crystal & system & method & remark & contribution of the gas-phase electronic energy to Δ‡G at T = 25 °C [kJ/mol] & implicit solvation term in ΔG‡ (25 °C) [kJ/mol] & vibrational zero-point term in the activation Gibbs energy at T = 25 °C [kJ/mol] & thermal enthalpy contribution to ΔG‡ at 25 °C [kJ/mol] & entropic contribution (−TΔS‡) to the Gibbs free energy of activation at 25 °C [kJ/mol] \\
\hline
the aqueous cleavage of the Ge-Ge bond of Ge(OH)2F-GeH3 (a cluster model of germanium) by HF & 3 further explicit waters, etchant at 1 mol/L, associative path & ωB97M-V/SMD//B3LYP-D4 & this method missed its lab check; ωB97M-V's barriers for Ge and SiGe are far above those from measured etch rates & 123.0 & -1.6 & 3.2 & -0.9 & 51.6 \\
aqueous cleavage of the Si-As bond of SiH2(OH)-AsH2 (a cluster model of arsenic-doped silicon) by HF2⁻ with NH4⁺ & extra explicit H2O: 3, etchant: 1 mol/L, preassociated, mechanism: associative & ωB97M-V/SMD//B3LYP-D4 & this method missed its lab check & -9.6 & 6.4 & 5.7 & -0.8 & 49.9 \\
Zr-O bond breaking by HF(aq) in ZrO$_{2}$ modeled as a Zr(OH)$_{3}$-OZr(OH)$_{3}$ cluster & pathway with the entering group first bound to the metal, at 1 M etchant with 2 more explicit waters & ωB97M-V/SMD//B3LYP-D4 & this method missed its lab check; the metal has fewer neighbors than in many solids, so may react far more easily than its film; the metal may hold too few waters; ωB97M-V's barriers on metals are below measured ones; forms with a further bridge, which can be much lower, were left out & 56.2 & 7.5 & -12.1 & -3.4 & 7.9 \\
the aqueous cleavage of the Ga-N bond of GaF2(H2O)-NHGa(OH)2(H2O) (a cluster model of GaN) by HCl & 3 further explicit waters, etchant at 1 mol/L, its parts already together, a path on which the metal first binds the new group & ωB97M-V/SMD//B3LYP-D4 & this method missed its lab check; the metal has fewer neighbors than in many solids, so may react far more easily than its film; the metal may hold too few waters; ωB97M-V's barriers on metals are below measured ones; forms with a further bridge, which can be much lower, were left out & 54.1 & 11.2 & -7.5 & -0.5 & 0.8 \\
aqueous-phase hydrolysis of the Si–C linkage in Si(OSiH$_{3}$)(OH)$_{2}$-CH$_{3}$, a cluster mimicking a low-dielectric-constant organosilicate, with the assistance of NH$_{3}$ & with 3 extra explicit water molecules and 1 M etchant, via an associative route & ωB97M-V/SMD//B3LYP-D4 & this method missed its lab check & 81.2 & 15.6 & 1.6 & -1.1 & 56.2 \\
the aqueous cleavage of the In-P bond of In(OH)2(H2O)-PH2 (a cluster model of InP) by HF & 1 further explicit water, etchant at 1 mol/L, a path on which the metal first binds the new group & ωB97M-V/SMD//B3LYP-D4 & this method missed its lab check; the metal has fewer neighbors than in many solids, so may react far more easily than its film; the metal may hold too few waters; ωB97M-V's barriers on metals are below measured ones & 190.2 & -75.3 & -19.2 & 1.2 & -1.2 \\
the aqueous cleavage of the Si-O bond of Si(CH2CH2CF3)(OH)2-OSiH3 (a cluster model of a low-k film or a silane's monolayer) by H3PO4 & 3 further explicit waters, etchant at 1 mol/L, associative path & ωB97M-V/SMD//B3LYP-D4 & this method missed its lab check; a lower path may exist & -80.2 & 89.3 & 4.6 & -3.6 & 67.9 \\
aqueous-phase reaction of HF with Si(SiH$_{3}$)(OH)$_{2}$-SiH$_{3}$ (Si cluster model) that breaks the Si-Si bond & with 6 extra explicit water molecules and 1 M etchant, via an associative route & ωB97M-V/SMD//B3LYP-D4 & this method missed its lab check; rough, as its top isn't a saddle & -1.6 & -7.0 & 11.7 & -3.8 & 63.6 \\
H$_{2}$O$_{2}$-mediated oxidation of the Si-Si bond of SiH$_{3}$-SiH$_{3}$ (cluster model for Si) in water & 6 more waters included explicitly, 1 mol dm⁻³ etchant, oxidation proceeds stepwise & ωB97M-V/SMD//B3LYP-D4 & this method missed its lab check & 107.6 & -24.6 & -1.5 & -0.6 & 48.5 \\
the aqueous oxidation of the Al-P bond of AlCl2(H2O)-PH2 (a cluster model of AlP) by Br2 & 3 further explicit waters, etchant at 1 mol/L, multistep oxidation & ωB97M-V/SMD//B3LYP-D4 & this method missed its lab check; rough, as its top isn't a saddle; the metal has fewer neighbors than in many solids, so may react far more easily than its film; the metal may hold too few waters; ωB97M-V's barriers on metals are below measured ones & 32.3 & -30.4 & 0.9 & -3.0 & 4.3 \\
Hf–N bond cleavage in HfF$_{3}$-NH$_{2}$ (a cluster model of an oxidized hafnium nitride surface) by H$_{3}$PO$_{4}$ in aqueous solution & pathway with the entering group first bound to the metal, at 1 M etchant with 3 more explicit waters & ωB97M-V/SMD//B3LYP-D4 & this method missed its lab check; the metal has fewer neighbors than in many solids, so may react far more easily than its film; the metal may hold too few waters; ωB97M-V's barriers on metals are below measured ones & 57.3 & -16.1 & 2.4 & -2.8 & 7.6 \\
aqueous reaction between the OH⁻ anion and SiH(OH)$_{2}$-H that breaks the Si–H bond & with 3 extra explicit water molecules and 1 M etchant, via an associative route & ωB97M-V/SMD//B3LYP-D4 & this method missed its lab check & 33.9 & 11.9 & -3.1 & -2.5 & 5.7 \\
the aqueous cleavage of the Si-N bond of Si(SiH3)2(NH2)-NHSiH3 (a cluster model of silicon-rich nitride) by HF2⁻ & 3 further explicit waters, etchant at 1 mol/L, associative path & ωB97M-V/SMD//B3LYP-D4 & this method missed its lab check; probably overstates the barrier, as another protonated group would leave first; ωB97M-V's Si-N barriers are far below those from measured etch rates & 88.7 & -40.2 & -2.7 & -1.9 & 4.7 \\
aqueous reaction between the OH⁻ anion and Si(OH)$_{3}$-F that breaks the Si–F bond & with 4 extra explicit water molecules and 1 M etchant, via an associative route & ωB97M-V/SMD//B3LYP-D4 & this method missed its lab check & 64.4 & -13.1 & -5.5 & -2.6 & 2.5 \\
aqueous cleavage of the Ge-O bond of Ge(GeH3)3-OH (a cluster model of germanium) by acid hydrolysis with H3O⁺ & with 3 extra explicit water molecules and 1 M etchant, via an associative route & ωB97M-V/SMD//B3LYP-D4 & this method missed its lab check; the vibrations don't confirm a saddle & -55.7 & 27.2 & 4.2 & -1.8 & 58.1 \\
reaction of the F⁻ anion with GeH$_{2}$(SiH$_{3}$)–SiH$_{3}$ (model compound for SiGe) that cleaves the Ge–Si linkage in water & no further explicit waters, etchant at 1 mol/L, direct path with no adduct & ωB97M-V/SMD//B3LYP-D4 & this method missed its lab check; rough, as its top isn't a saddle; with so few waters the barrier may be far off; ωB97M-V's barriers for Ge and SiGe are far above those from measured etch rates & -65.1 & 145.0 & -5.0 & 1.6 & 18.2 \\
aqueous cleavage of the In-O bond of In(OH)2(H2O)-OSn(OH)3 (a cluster model of an oxide of In, Ga, Zn or Sn, such as IGZO or ITO) by water & pure-water hydrolysis, 3 explicit water molecules added & ωB97M-V/SMD//B3LYP-D4 & this method missed its lab check; the metal has fewer neighbors than in many solids, so may react far more easily than its film; the metal may hold too few waters; ωB97M-V's barriers on metals are below measured ones; forms with a further bridge, which can be much lower, were left out & -37.6 & 82.3 & 1.5 & -3.1 & 5.3 \\
the aqueous cleavage of the Si-O bond of Si(OSiH3)(OH)2-OH (a cluster model of SiO2) by HF with HCl & 3 further explicit waters, etchant at 1 mol/L, its parts already together, associative path & ωB97M-V/SMD//B3LYP-D4 & this method missed its lab check & -50.2 & 38.6 & 10.5 & -2.1 & 59.3 \\
the aqueous oxidation of the Si-Ge bond of Si(GeH3)(SiH3)(OH)-GeH3 (a cluster model of SiGe) by peracetic acid & 3 further explicit waters, etchant at 1 mol/L, multistep oxidation & ωB97M-V/SMD//B3LYP-D4 & this method missed its lab check; ωB97M-V's barriers for Ge and SiGe are far above those from measured etch rates & 21.1 & 2.7 & 3.8 & -2.4 & 62.3 \\
the aqueous cleavage of the Si-O bond of Si(CH3)(OH)2-OSiH3 (a cluster model of a low-k organosilicate) by water & 1 further explicit water, in pure water, direct path with no adduct & ωB97M-V/SMD//B3LYP-D4 & this method missed its lab check & 73.7 & 4.6 & 6.3 & -7.4 & 51.3 \\
aqueous cleavage of the Si-O bond of Si(OH)2-O in the ring Si(OH)2O(SiH2O) (a cluster model of strained SiO2) by two HF & extra explicit H2O: 3, etchant: 1 mol/L, preassociated, mechanism: associative & ωB97M-V/SMD//B3LYP-D4 & this method missed its lab check & -23.7 & 0.4 & 3.1 & -0.2 & 53.0 \\
wet-etch step in which aqueous HF$_{2}$⁻ breaks the Sn-O bond of the SnO cluster model Sn(OH)-OSnOH & pathway with the entering group first bound to the metal, at 1 M etchant with 3 more explicit waters & ωB97M-V/SMD//B3LYP-D4 & this method missed its lab check; rough, as its top isn't a saddle; the metal has fewer neighbors than in many solids, so may react far more easily than its film; the metal may hold too few waters; ωB97M-V's barriers on metals are below measured ones; forms with a further bridge, which can be much lower, were left out & 80.0 & -35.6 & -10.3 & 1.9 & -6.6 \\
the aqueous cleavage of the Ta-N bond of TaO(OH)2-NHTaO(OH)2 (a cluster model of the oxidised surface of a nitride of Ta) by HO2⁻ (keeping its O-O bond) & 3 further explicit waters, etchant at 1 mol/L, a path on which the metal first binds the new group & ωB97M-V/SMD//B3LYP-D4 & this method missed its lab check; the metal has fewer neighbors than in many solids, so may react far more easily than its film; the metal may hold too few waters; ωB97M-V's barriers on metals are below measured ones; forms with a further bridge, which can be much lower, were left out & 59.3 & 16.3 & -10.0 & 0.6 & -1.6 \\
the aqueous oxidation of the Si-Sn bond of SiH3-SnH3 (a cluster model of SiGeSn) by peracetic acid & 3 further explicit waters, etchant at 1 mol/L, multistep oxidation & ωB97M-V/SMD//B3LYP-D4 & this method missed its lab check & 107.7 & -53.4 & 0.0 & 1.2 & 46.3 \\
SiH(CH$_{3}$)$_{2}$-OSiH$_{3}$ (a model compound for silanized oxides or low-k films) undergoing Si–O cleavage by HF$_{2}$⁻ in aqueous medium & with 3 extra explicit water molecules and 1 M etchant, via an associative route & ωB97M-V/SMD//B3LYP-D4 & this method missed its lab check & -5.0 & 34.3 & 4.2 & 5.2 & 38.9 \\
the aqueous cleavage of the Si-O bond of SiF3-OAl(OH)2(H2O) (a cluster model of a silicate of Al) by acid hydrolysis with H3O⁺ & 3 further explicit waters, etchant at 1 mol/L, associative path & ωB97M-V/SMD//B3LYP-D4 & this method missed its lab check; the metal has fewer neighbors than in many solids, so may react far more easily than its film; the metal may hold too few waters; forms with a further bridge, which can be much lower, were left out & 167.9 & -121.4 & -8.2 & -3.2 & 6.7 \\
Si-N scission by HF with HCl (aqueous, SiCN modeled as the cluster Si(CH$_{2}$SiH$_{3}$)(OH)$_{2}$-NHSiH$_{3}$) & extra explicit H2O: 3, etchant: 1 mol/L, preassociated, mechanism: associative & ωB97M-V/SMD//B3LYP-D4 & this method missed its lab check; ωB97M-V's Si-N barriers are far below those from measured etch rates & 22.7 & 0.3 & -2.3 & -1.3 & 3.3 \\
aqueous cleavage of the Si-O bond of SiF-O at a corner of the cube Si8O12, whose other corners bear H (a cluster model of SiO2) by water (helped by H3PO4) & with 3 extra explicit water molecules and 1 M etchant, via an associative route & ωB97M-V/SMD//B3LYP-D4 & this method missed its lab check & -4.6 & 20.1 & -1.7 & -3.7 & 66.5 \\
aqueous cleavage of the Si-H bond of Si-H at a corner of a ten-atom cage cut from silicon and capped with H, as on a (111) face (a cluster model of silicon) by acid hydrolysis with H3O⁺ & adduct-free direct pathway, 1 M etchant, 3 added explicit waters & ωB97M-V/SMD//B3LYP-D4 & this method missed its lab check; probably too high, as the hydronium must stay beside the bond & 155.1 & -16.8 & -7.5 & -3.0 & 61.1 \\
the aqueous cleavage of the In-O bond of In(OH)2(H2O)-OSi(OH)3 (a cluster model of a silicate of In) by HF with H3O⁺ & 3 further explicit waters, etchant at 1 mol/L, its parts already together, a path on which the metal first binds the new group & ωB97M-V/SMD//B3LYP-D4 & this method missed its lab check; the metal has fewer neighbors than in many solids, so may react far more easily than its film; the metal may hold too few waters; ωB97M-V's barriers on metals are below measured ones; forms with a further bridge, which can be much lower, were left out & 95.2 & -51.0 & -4.5 & 1.2 & -2.1 \\
Si-O bond breaking by H$_{3}$PO$_{4}$(aq) in SiO$_{2}$ modeled as a Si(OH)F$_{2}$-OSiH$_{3}$ cluster & no further explicit solvent waters, etchant at 1 M, associative pathway & ωB97M-V/SMD//B3LYP-D4 & this method missed its lab check & -14.4 & 16.8 & -0.9 & -2.2 & 55.0 \\
the aqueous oxidation of the Si-Sb bond of SiH2(OH)-SbH2 (a cluster model of antimony-doped silicon) by H2O2 with NH3 & 3 further explicit waters, etchant at 1 mol/L, its parts already together, multistep oxidation & ωB97M-V/SMD//B3LYP-D4 & this method missed its lab check & 24.5 & -40.1 & 12.6 & 0.0 & 51.5 \\